Simulation summary

Crystal & Case & Functional & Remark & Reaction barrier referenced to the separately adsorbed reactants [eV] \\
\hline
reaction Rh(EtCp)(CO)2* + H* → Rh(CO)2* + EtCpH* on Rh(111) precovered with 10.2 H per nm² & 1.57 nm² cell, EtCpH: 1-ethylcyclopentadiene & rev-vdW-DF2 & this method missed its lab check on clean surfaces' barriers; the barrier may be too high, as the path starts above the reactants' lowest state & 1.90 \\
reaction Pt(MeCp)* + O* → Pt* + cyclo[C(CH3)(O)CHCHCHCH]* on Pt(111) & - & RPBE//rev-vdW-DF2 & the saddle is only one stage's, and another may be higher; the barrier may be too low, as DFT didn't follow the whole path; DFT didn't follow the whole path & 1.96 \\
elementary step NiCl2(ads) + Si(ads) → NiCl(ads) + SiCl(ads) on Si-terminated NiSi2(111) at a precoverage of 15.6 Si nm⁻² & 1.15 nm² cell & RPBE//rev-vdW-DF2 & an adsorbed state may be short-lived; it may split as it lands; the surface itself rearranges; a lower path, on which other bonds change too, may exist; the path may rise further; only an estimate, as no saddle converged & 0.53 \\
formation of Ti(CH3)Cl2* and SiCl* from Ti(CH3)Cl3* and Si* on the Si/Ti-terminated Ti5Si3 (0001) facet & - & RPBE//rev-vdW-DF2 & the program warned about an electronic state; the barrier may be too low, as DFT didn't follow the whole path & 0.94 \\
reaction ZrF4* + H* -> ZrF3* + HF* on silicon-terminated ZrSi2(021) (axis order c < a < b) & - & rev-vdW-DF2 & this method missed its lab check; the path's real top is probably higher; only an estimate, as no saddle converged & 1.96 \\
the reaction HI* + O* → OH* + I* on Al/Cu-terminated θ-CuAl2(101) & - & RPBE//rev-vdW-DF2 & - & 0.19 \\
reaction Ru(CH2CHCHCH2)(PhEt)* + O* → Ru(CH2CHCHCH)(PhEt)* + OH* on Ru(0001) precovered with 7.5 O per nm² & 1.59 nm² cell, PhEt: ethylbenzene & optB88-vdW//rev-vdW-DF2 & the same calculation in rev-vdW-DF2 missed its lab check on clean surfaces' barriers; an adsorbate's ring lies on the surface, and has nearly left its metal; an adsorbed state may be short-lived; the barrier may be far too high, as the path may not begin at the reactant's lowest pose & 1.84 \\
surface reaction MoI4(ads) + H(ads) → MoI3(ads) + HI(ads) on Si-terminated hexagonal MoSi2(10-11) & - & RPBE//rev-vdW-DF2 & the surface itself rearranges; the path's real top is probably higher; only an estimate, as no saddle converged; further bonds break past the saddle; the top lies below the separated reactants or products & 0.78 \\
reaction Ir(acac)3* + H* → Ir(acac)2* + Hacac* on Ir(211) precovered with 5.5 H per nm² & 1.82 nm² cell, Hacac: acetylacetone (enol), acac: acetylacetonate & rev-vdW-DF2 & this method missed its lab check on clean surfaces' barriers; the barrier may be too high, as the path starts above the reactants' lowest state; the path may rise further; only an estimate, as no saddle converged & 2.24 \\
reaction NH* + O* → OH* + N* on Al/Cu-terminated η2-CuAl(001) (axes b < c < a) & - & rev-vdW-DF2 & this method missed its lab check & 1.40 \\
surface reaction H2O* + Cl* → HCl* + OH* on NiSi(010) (setting b < a < c) with a mixed Ni/Si surface termination & - & optB88-vdW//rev-vdW-DF2 & the same calculation in rev-vdW-DF2 missed its lab check; the top lies below the separated reactants or products & 0.38 \\
Langmuir–Hinshelwood step AlF(a) + H(a) → Al(a) + HF(a) on the Al-terminated (10-11) face of Ni2Al3 & - & r2SCAN+rVV10//rev-vdW-DF2 & the same calculation in rev-vdW-DF2 missed its lab check; a lower path, on which other bonds change too, may exist & 2.84 \\
reaction Hf(NH)Cl2* + H* → Hf(NH)Cl* + HCl* on the Hf/N-terminated HfN(100) surface & - & RPBE//rev-vdW-DF2 & the path's real top is probably higher; a lower minimum lies just before the saddle; only an estimate, as no saddle converged; a reactant or product has no intact minimum & 2.76 \\
conversion of adsorbed Al(CH3)2Cl2 and adsorbed NiCl into adsorbed Al(CH3)Cl2 and adsorbed Ni(CH3)Cl on Al-terminated NiAl(100) & - & optB88-vdW//rev-vdW-DF2 & the same calculation in rev-vdW-DF2 missed its lab check; the saddle is only one stage's, and another may be higher; DFT didn't follow the whole path & 0.38 \\
reaction ScI* + H* → Sc* + HI* on Sc/Si-terminated ScSi(010) (axes c < a < b) & - & RPBE//rev-vdW-DF2 & a lower minimum lies just before the saddle; the saddle is mainly another motion than the bond's breaking & 2.95 \\
MoO2Br2* + B* → MoO2Br* + BBr* on Mo(321) (16.2 B/nm² precoverage) & 1.11 nm² cell & rev-vdW-DF2 & this method missed its lab check on clean surfaces' barriers; it may split as it lands; the search may have missed a lower arrangement of the layer & 1.07 \\
the reaction Ti(CH3)Cl3* + Al* → Ti(CH3)Cl2* + AlCl* on Al-terminated γ-TiAl(110) precovered with 17.5 Al per nm² & 1.37 nm² cell & rev-vdW-DF2 & this method missed its lab check on clean surfaces' barriers; only an estimate, as no saddle converged; the top lies below the separated reactants or products & -0.05 \\
HfF4* + SiI3* → HfF3* + SiFI3* on Si-terminated HfSi(210), indexed in the b < c < a setting & - & r2SCAN+rVV10//rev-vdW-DF2 & the same calculation in rev-vdW-DF2 missed its lab check; an adsorbate has partly split; close to its periodic image, so may depend on the cell's size; a much lower path may exist; only an estimate, as no saddle converged; further bonds break past the saddle & 2.53 \\
the reaction NH3* + Cl* → NH2* + HCl* on Al/Ru-terminated RuAl(110) & - & optB88-vdW//rev-vdW-DF2 & the same calculation in rev-vdW-DF2 missed its lab check & 1.57 \\
reaction Ti(CH3)2Cp2* + H* → Ti(CH3)Cp2* + CH4* on Si/Ti-terminated C54-TiSi2(131) (axes a < b < c) & - & rev-vdW-DF2 & this method missed its lab check; only an estimate, as no saddle converged & 1.05 \\
reaction Mo(Cp)* + H* → Mo* + CpH* on Mo/N-terminated β-Mo2N(001) & - & RPBE//rev-vdW-DF2 & a lower minimum lies just before the saddle; only an estimate, as no saddle converged & 2.22 \\
reaction AlH2* + CuI* → AlH2I* + Cu* on Cu(111) & - & RPBE//rev-vdW-DF2 & - & 0.14 \\
surface reaction ZrBr4* + AlI3* → AlBrI3* + ZrBr3* on an Al-terminated (110) slab of D0_23 ZrAl3 & - & optB88-vdW//rev-vdW-DF2 & the same calculation in rev-vdW-DF2 missed its lab check; further bonds break past the saddle & 1.41 \\
Co(CH2CHCH2)(CO)3* + H* → Co(CO)3* + CH3CHCH2* on Co(0001) & - & r2SCAN+rVV10//rev-vdW-DF2 & the same calculation in rev-vdW-DF2 missed its lab check; a ligand is bound by another atom than usual; its magnetic state may differ from rev-vdW-DF2's & 1.15 \\